Relaxed structures from a DFT study of Sb on As's site at the As core of the 90° Shockley partial in GaAs (F-43m)

They can include metastable forms and reference structures, such as a clean host or a free molecule. Learned potentials proposed many of the starting structures, and made any amorphous part.

The defect in the dipole's cell (As287Ga288Sb), relaxed in r2SCAN:
576
Lattice="19.6274 -19.6999 0.0151 21.968 19.6999 -0.0305 0 0 16.0337" pbc="T T T"
As 20.43 -16.825 0.01
Ga 22.722 -15.997 0.01
As 15.68 -13.529 0.011
As 22.623 -13.54 0.007
Ga 18.002 -12.709 0.012
As 10.981 -10.246 0.022
As 17.969 -10.249 0.008
Ga 20.289 -9.435 0.006
As 20.322 -6.976 0.006
As 27.199 -6.993 0
Ga 22.639 -6.154 0.002
Ga 29.501 -6.207 0.018
Ga 8.596 -6.113 0.017
As 36.246 -3.796 0
As 8.503 -3.658 0.016
As 22.744 -3.693 0.008
As 29.565 -3.744 0.043
Ga 3.811 -2.864 0.014
Ga 18.189 -2.868 -0.001
Ga 25.056 -2.859 0.005
As 18.535 -0.424 -0.001
Ga 1.105 0.416 0.022
As 35.445 2.831 0.005
As 21.143 2.871 -0.005
As 14.361 2.995 -0.01
Ga 16.642 3.748 -0.002
Ga 23.472 3.711 -0.007
Ga 37.757 3.714 -0.011
As 30.601 6.116 0.033
As 16.711 6.183 0.005
As 23.582 6.166 -0.003
Ga 19.004 6.99 -0.003
Ga 25.91 6.983 0.001
Ga 32.939 6.966 0
As 12.141 9.388 -0.002
As 19.023 9.437 0.002
As 25.946 9.442 -0.002
Ga 14.431 10.2 0.027
Ga 21.319 10.266 -0.007
Ga 28.272 10.266 0.01
As 21.281 12.72 -0.009
As 28.246 12.729 -0.006
Ga 16.689 13.461 -0.007
Ga 23.583 13.546 -0.012
As 23.474 16 -0.021
Ga 18.862 16.801 -0.014
As 3.446 -0.415 0.078
Ga 7.908 0.395 0.057
Ga 30.586 3.633 0.09
As 14.404 12.641 0.068
Ga 31.875 -3.006 0.22
Ga 13.889 0.613 0.268
As 32.431 -0.617 0.728
Ga 11.645 0.604 1.301
As 34.725 -0.614 1.744
Ga 12.179 -6.048 1.942
As 12.24 -3.567 1.85
As 28.789 -0.469 1.95
Ga 24.325 0.431 1.932
As 10.971 2.925 1.895
Ga 8.705 7.006 1.944
As 16.982 -16.814 2.012
Ga 19.288 -15.983 2.016
As 19.171 -13.532 2.012
As 26.046 -13.508 1.987
Ga 14.472 -12.741 2.016
Ga 21.477 -12.715 2.009
As 14.466 -10.259 2.009
As 21.44 -10.26 2.007
As 28.306 -10.262 1.988
Ga 30.616 -9.515 2.001
Ga 9.817 -9.383 2.03
Ga 16.802 -9.432 2.014
Ga 23.742 -9.433 2.006
As 30.607 -7.086 2.006
As 16.839 -6.965 2.018
As 23.769 -6.981 2.005
As 9.829 -6.893 2.016
Ga 19.176 -6.152 2.012
Ga 26.073 -6.172 2.001
As 5.026 -3.667 2.026
As 19.296 -3.692 2.018
As 26.163 -3.714 1.998
Ga 35.109 -3.034 2.01
Ga 21.629 -2.856 2.006
Ga 28.468 -2.928 2.028
Ga 14.682 -2.811 1.976
As 21.971 -0.408 1.984
Ga 17.501 0.41 2.029
Ga 39.273 0.434 1.973
As 4.237 2.872 1.999
As 17.718 2.867 2.002
As 24.636 2.879 1.987
Ga 34.155 3.579 2.01
Ga 20.019 3.699 2.002
Ga 27.005 3.684 2
Ga 6.493 3.751 1.96
Ga 13.215 3.809 1.97
As 34.101 6.079 1.995
As 13.275 6.226 2.005
As 20.128 6.154 2.001
As 27.086 6.151 2.002
Ga 15.576 6.979 2.01
Ga 22.434 6.99 2.001
Ga 29.434 6.954 2.042
As 15.583 9.416 2.026
As 22.472 9.448 2
As 29.462 9.439 2.015
Ga 17.872 10.238 2.009
Ga 24.785 10.277 2
As 17.833 12.685 2.009
As 24.761 12.736 1.995
Ga 20.117 13.524 1.997
Ga 27.079 13.573 2.001
As 20.013 15.977 1.989
Ga 22.29 16.818 1.983
As 21.958 19.274 1.986
Ga 32.89 -6.303 2.114
Ga 7.347 -2.791 2.063
As 15.212 -0.403 2.058
Ga 4.648 0.423 2.065
As 31.707 2.779 2.14
As 32.857 -3.87 2.241
As 7.03 -0.339 2.202
Ga 31.033 0.403 2.457
As 11.756 -0.364 3.632
Ga 11.192 -2.751 3.912
As 38.075 -0.428 3.915
Ga 27.643 0.413 3.902
Ga 35.692 0.418 3.881
Ga 9.859 3.796 3.923
As 9.847 6.228 3.94
As 20.44 -16.822 4.018
Ga 22.732 -15.995 4.021
As 15.676 -13.541 4.015
As 22.619 -13.544 4.014
Ga 18 -12.717 4.014
Ga 24.911 -12.724 4.007
As 10.981 -10.258 4.027
As 17.972 -10.259 4.013
As 24.866 -10.277 4.007
Ga 27.161 -9.481 3.997
Ga 13.305 -9.385 4.005
Ga 20.291 -9.441 4.01
As 20.327 -6.983 4.009
As 27.158 -7.046 4.004
As 13.323 -6.897 3.983
Ga 29.468 -6.339 4.011
Ga 22.639 -6.153 4.006
Ga 15.679 -6.109 4.02
Ga 8.674 -5.997 4.027
As 29.463 -3.922 3.998
As 36.239 -3.768 4.032
As 22.755 -3.697 4.001
As 15.772 -3.643 4.029
As 8.7 -3.491 4.031
Ga 3.788 -2.875 4.019
Ga 25.069 -2.874 3.996
Ga 18.15 -2.848 4.016
As 3.443 -0.421 4.018
As 25.345 -0.419 3.972
Ga 1.127 0.423 3.995
Ga 14.056 0.389 4.046
Ga 20.87 0.423 4.021
As 28.146 2.837 4.024
As 14.289 2.86 3.955
As 21.154 2.874 4.002
As 35.415 2.86 3.997
As 7.574 2.996 3.989
Ga 16.582 3.679 4.001
Ga 23.484 3.709 3.994
Ga 37.754 3.702 3.979
As 16.684 6.135 4.011
As 23.595 6.17 4
Ga 12.138 7.01 4.002
Ga 18.982 6.959 4.005
Ga 25.922 7 4
Ga 32.94 6.95 4.009
As 12.13 9.438 4.009
As 19.013 9.411 4.007
As 25.968 9.467 4
Ga 14.438 10.191 4.037
Ga 21.309 10.251 4.005
Ga 28.3 10.308 4.01
As 21.273 12.706 4
As 28.307 12.791 4
Ga 16.688 13.48 4.019
Ga 23.573 13.534 3.997
As 23.461 15.988 3.988
Ga 18.854 16.819 3.981
As 18.522 -0.406 4.074
Ga 30.567 3.619 4.134
As 30.595 6.104 4.074
As 14.421 12.622 4.078
Ga 31.67 -3.042 4.245
Ga 8.07 0.606 4.288
As 31.151 -0.636 4.773
Ga 10.309 0.595 5.326
As 28.847 -0.618 5.759
As 34.776 -0.478 5.928
Ga 39.25 0.421 5.928
As 10.942 2.917 5.904
As 16.959 -16.823 6.017
Ga 19.272 -15.996 6.02
As 19.161 -13.54 6.022
As 26.044 -13.506 6.025
Ga 14.509 -12.699 6.019
Ga 21.47 -12.724 6.02
As 21.431 -10.268 6.017
As 28.309 -10.264 6
As 14.485 -10.232 6.006
Ga 30.611 -9.49 6.028
Ga 9.818 -9.388 6.03
Ga 16.816 -9.423 6.014
Ga 23.733 -9.445 6.009
As 30.603 -7.058 6.039
As 16.853 -6.964 6.009
As 23.754 -6.994 6.011
As 9.828 -6.898 6.029
Ga 19.185 -6.152 6.011
Ga 26.058 -6.202 6.008
Ga 12.175 -6.051 6.008
As 26.123 -3.755 6.007
As 5.001 -3.697 6.015
As 19.306 -3.697 6.004
As 12.228 -3.565 6.005
Ga 28.424 -3.026 5.967
Ga 21.637 -2.862 6.001
Ga 35.081 -2.943 6.017
Ga 7.307 -2.81 6.014
As 21.985 -0.416 6.015
Ga 24.301 0.444 5.994
As 4.234 2.877 6.013
As 17.697 2.863 6.011
As 24.619 2.889 6.006
Ga 13.234 3.702 5.967
Ga 20.013 3.687 6.004
Ga 26.971 3.716 5.994
Ga 34.234 3.694 6.039
Ga 6.499 3.753 6.018
As 13.261 6.149 5.985
As 20.123 6.147 6.009
As 27.074 6.174 6.01
As 34.154 6.157 6.012
Ga 8.71 6.996 5.962
Ga 15.556 6.954 6.016
Ga 22.433 6.978 6.004
Ga 29.419 6.981 6.049
As 15.576 9.397 6.037
As 22.469 9.436 6.007
As 29.456 9.457 6.022
Ga 17.869 10.218 6.01
Ga 24.782 10.262 6.006
As 17.84 12.664 6.009
As 24.751 12.719 6
Ga 20.117 13.529 6.002
Ga 27.067 13.55 5.998
As 20.013 15.987 5.986
Ga 22.293 16.828 5.988
As 21.975 19.287 5.965
Ga 32.898 -6.292 6.093
Ga 14.638 -2.782 6.057
As 6.749 -0.402 6.094
Ga 4.47 0.414 6.055
Ga 17.325 0.418 6.071
As 32.869 -3.857 6.175
As 14.933 -0.334 6.197
As 31.907 2.828 6.152
Ga 32.549 0.445 6.461
As 10.198 -0.389 7.636
Ga 10.814 -2.775 7.913
As 25.502 -0.417 7.933
Ga 27.889 0.449 7.88
Ga 35.93 0.394 7.883
Ga 9.873 3.763 7.924
As 20.43 -16.825 8.027
Ga 22.722 -15.997 8.027
As 15.679 -13.529 8.027
As 22.623 -13.54 8.024
Ga 18.002 -12.709 8.028
Ga 24.906 -12.683 8.016
As 10.981 -10.247 8.038
As 17.968 -10.25 8.024
As 24.878 -10.238 8.015
Ga 13.315 -9.413 8.015
Ga 20.288 -9.435 8.021
Ga 27.183 -9.444 8.005
As 20.322 -6.977 8.021
As 27.199 -6.994 8.013
As 13.355 -6.941 7.99
Ga 22.638 -6.154 8.017
Ga 29.501 -6.205 8.036
Ga 8.596 -6.113 8.034
Ga 15.704 -6.139 8.017
As 36.244 -3.797 7.993
As 8.503 -3.658 8.034
As 15.831 -3.684 8.012
As 22.741 -3.693 8.007
As 29.563 -3.743 7.995
Ga 3.811 -2.864 8.031
Ga 18.189 -2.868 8.017
Ga 25.052 -2.86 7.992
As 18.535 -0.424 8.017
As 38.226 -0.435 7.965
Ga 1.105 0.416 8.039
Ga 20.855 0.422 8
As 35.444 2.83 8.021
As 7.629 2.875 7.998
As 21.143 2.871 8.012
As 28.181 2.882 7.973
As 14.361 2.995 8.006
Ga 16.642 3.748 8.016
Ga 23.472 3.711 8.009
Ga 37.756 3.713 8.005
As 30.601 6.114 8.047
As 9.842 6.197 7.959
As 16.711 6.183 8.022
As 23.582 6.166 8.014
Ga 12.143 6.959 7.986
Ga 19.004 6.99 8.015
Ga 25.91 6.983 8.019
Ga 32.939 6.965 8.017
As 12.142 9.387 7.989
As 19.023 9.437 8.02
As 25.946 9.442 8.016
Ga 14.431 10.2 8.041
Ga 21.319 10.266 8.011
Ga 28.272 10.266 8.028
As 21.28 12.72 8.007
As 28.246 12.729 8.011
Ga 16.689 13.46 8.006
Ga 23.583 13.546 8.005
As 23.474 16 7.995
Ga 18.86 16.801 7.992
As 3.446 -0.415 8.094
Ga 7.908 0.395 8.074
Ga 30.586 3.63 8.1
As 14.404 12.641 8.085
Ga 31.873 -3.012 8.235
Ga 13.889 0.613 8.285
As 32.431 -0.623 8.744
Ga 11.645 0.604 9.318
As 34.726 -0.617 9.76
As 12.241 -3.567 9.868
Ga 28.41 -2.868 9.919
As 28.779 -0.432 9.945
Ga 24.328 0.43 9.946
As 10.97 2.925 9.911
As 16.98 -16.815 10.029
Ga 19.286 -15.985 10.032
As 19.169 -13.533 10.028
As 26.044 -13.513 10.004
Ga 14.473 -12.74 10.033
Ga 21.475 -12.717 10.026
As 14.467 -10.259 10.026
As 21.438 -10.261 10.022
As 28.306 -10.269 10.004
Ga 30.625 -9.545 10.001
Ga 9.817 -9.384 10.047
Ga 16.803 -9.432 10.031
Ga 23.739 -9.436 10.021
As 30.62 -7.125 10.002
As 16.841 -6.964 10.035
As 23.768 -6.982 10.02
As 9.829 -6.893 10.033
Ga 19.178 -6.152 10.028
Ga 26.074 -6.174 10.013
Ga 12.179 -6.048 9.96
As 5.025 -3.668 10.043
As 19.304 -3.692 10.033
As 26.133 -3.71 9.99
Ga 35.131 -3.037 10.009
Ga 21.64 -2.857 10.018
Ga 14.684 -2.81 9.995
As 21.974 -0.409 10
Ga 17.502 0.41 10.047
Ga 39.271 0.432 9.989
As 4.236 2.869 10.016
As 17.718 2.867 10.02
As 24.638 2.877 10.002
Ga 34.155 3.579 10.026
Ga 6.491 3.747 9.976
Ga 20.02 3.698 10.02
Ga 27.008 3.678 10.013
Ga 13.213 3.812 9.985
As 27.088 6.147 10.017
As 34.101 6.079 10.012
As 13.272 6.23 10.017
As 20.128 6.154 10.019
Ga 8.703 7 9.959
Ga 15.574 6.98 10.026
Ga 22.435 6.989 10.019
As 15.581 9.416 10.042
As 22.471 9.447 10.018
As 29.463 9.437 10.031
Ga 17.869 10.239 10.025
Ga 24.785 10.275 10.018
As 17.831 12.687 10.024
As 24.76 12.735 10.013
Ga 20.116 13.524 10.013
Ga 27.079 13.572 10.018
As 20.007 15.977 10.001
Ga 22.286 16.817 9.998
As 21.956 19.273 10.002
Ga 32.892 -6.306 10.135
Ga 7.346 -2.791 10.081
As 15.213 -0.401 10.076
Ga 4.647 0.421 10.082
Ga 29.436 6.951 10.058
As 32.888 -3.87 10.244
As 7.03 -0.339 10.219
As 31.707 2.781 10.153
Ga 31.034 0.406 10.469
As 11.756 -0.363 11.649
Ga 11.192 -2.75 11.929
As 38.075 -0.429 11.932
Ga 27.646 0.413 11.924
Ga 35.693 0.416 11.9
Ga 9.858 3.795 11.94
As 20.435 -16.827 12.035
Ga 22.728 -16.002 12.038
As 22.612 -13.553 12.031
As 15.676 -13.541 12.032
Ga 18 -12.717 12.031
Ga 24.902 -12.739 12.023
As 10.982 -10.257 12.043
As 17.972 -10.259 12.03
As 24.848 -10.296 12.023
Ga 27.14 -9.513 12.013
Ga 13.306 -9.384 12.022
Ga 20.291 -9.441 12.027
As 27.13 -7.086 12.02
As 20.329 -6.983 12.026
As 13.325 -6.896 11.999
Ga 29.464 -6.496 12.025
Ga 22.641 -6.154 12.023
Ga 15.682 -6.108 12.037
Ga 8.674 -5.998 12.044
Sb 29.448 -3.945 12.002
As 36.24 -3.766 12.049
As 22.761 -3.698 12.018
As 15.778 -3.643 12.046
As 8.7 -3.492 12.048
Ga 3.785 -2.877 12.036
Ga 25.075 -2.869 12.013
Ga 18.159 -2.849 12.033
As 3.441 -0.423 12.034
As 25.348 -0.417 11.989
Ga 1.124 0.419 12.012
Ga 20.874 0.421 12.038
As 28.149 2.837 12.042
As 14.287 2.865 11.972
As 21.156 2.872 12.019
As 35.414 2.86 12.014
As 7.573 2.994 12.006
Ga 16.581 3.681 12.018
Ga 23.487 3.706 12.012
Ga 37.753 3.701 11.995
As 16.681 6.136 12.028
As 9.846 6.226 11.957
As 23.596 6.167 12.017
Ga 12.138 7.006 12.019
Ga 18.98 6.96 12.022
Ga 25.925 6.994 12.018
Ga 32.941 6.951 12.025
As 12.13 9.432 12.026
As 19.01 9.413 12.024
As 25.969 9.463 12.018
Ga 21.307 10.251 12.022
Ga 28.3 10.306 12.027
As 21.27 12.707 12.017
As 28.306 12.789 12.016
Ga 16.689 13.483 12.036
Ga 23.571 13.534 12.013
As 23.456 15.987 12.004
Ga 18.854 16.818 11.998
As 18.526 -0.406 12.091
Ga 14.055 0.392 12.063
As 30.597 6.104 12.09
Ga 14.437 10.188 12.055
As 14.424 12.619 12.096
Ga 30.571 3.619 12.151
Ga 31.781 -2.995 12.267
Ga 8.07 0.605 12.305
As 31.171 -0.616 12.793
Ga 10.309 0.595 13.343
As 28.856 -0.593 13.795
As 34.778 -0.478 13.948
Ga 39.25 0.421 13.946
As 10.941 2.918 13.921
As 16.958 -16.823 14.034
Ga 19.271 -15.997 14.037
As 19.16 -13.541 14.039
As 26.042 -13.51 14.042
Ga 14.511 -12.696 14.036
Ga 21.468 -12.725 14.037
As 21.43 -10.269 14.035
As 28.307 -10.27 14.018
As 14.486 -10.23 14.023
Ga 9.818 -9.388 14.047
Ga 16.818 -9.422 14.032
Ga 23.731 -9.446 14.027
As 16.856 -6.963 14.026
As 23.755 -6.994 14.03
As 9.828 -6.898 14.045
Ga 19.189 -6.152 14.029
Ga 26.061 -6.202 14.03
Ga 12.176 -6.05 14.024
As 5 -3.698 14.032
As 19.315 -3.697 14.024
As 26.098 -3.749 14.046
As 12.229 -3.564 14.021
Ga 21.65 -2.863 14.024
Ga 7.306 -2.811 14.03
As 21.99 -0.416 14.034
Ga 24.307 0.441 14.016
As 4.232 2.874 14.03
As 17.697 2.863 14.027
As 24.621 2.886 14.025
Ga 6.498 3.75 14.035
Ga 13.233 3.705 13.986
Ga 20.013 3.687 14.02
Ga 26.976 3.707 14.019
As 20.123 6.147 14.025
As 13.258 6.154 14.008
As 27.076 6.167 14.03
As 34.157 6.161 14.029
Ga 8.708 6.991 13.98
Ga 15.554 6.954 14.034
Ga 22.433 6.978 14.02
As 22.468 9.436 14.023
As 29.457 9.455 14.039
Ga 17.867 10.219 14.028
Ga 24.782 10.26 14.021
As 17.839 12.666 14.028
As 24.75 12.719 14.016
Ga 20.116 13.529 14.02
Ga 27.066 13.549 14.014
As 20.008 15.987 14.008
Ga 22.29 16.826 14.007
As 21.974 19.285 13.983
Ga 30.618 -9.517 14.061
As 30.614 -7.094 14.074
Ga 32.899 -6.293 14.107
Ga 28.377 -2.975 14.102
Ga 35.104 -2.942 14.051
Ga 14.64 -2.782 14.072
As 6.749 -0.402 14.111
Ga 4.469 0.412 14.072
Ga 17.326 0.418 14.087
Ga 34.238 3.7 14.057
Ga 29.42 6.98 14.066
As 15.574 9.397 14.055
As 32.899 -3.856 14.211
As 14.933 -0.333 14.213
As 31.91 2.842 14.175
Ga 32.556 0.464 14.485
As 10.198 -0.389 15.652
Ga 10.814 -2.775 15.928
Ga 27.899 0.44 15.922
Ga 35.933 0.395 15.902
Ga 9.873 3.764 15.942
Ga 24.906 -12.682 16.033
As 24.878 -10.238 16.032
Ga 13.315 -9.412 16.031
Ga 27.183 -9.443 16.02
As 13.355 -6.941 16.007
Ga 15.704 -6.139 16.033
As 15.831 -3.684 16.027
As 25.507 -0.417 15.957
As 38.228 -0.435 15.985
Ga 20.855 0.422 16.016
As 7.629 2.875 16.016
As 28.183 2.876 16.005
As 9.841 6.197 15.979
Ga 12.143 6.96 16.014
